First-principles data

formula & symmetry & theory & median energy of optical transitions [eV] \\
\hline
Sn$_{2}$O$_{3}$H$_{2}$ & R$\bar{3}$ & rev-vdW-DF2 & 6.345 \\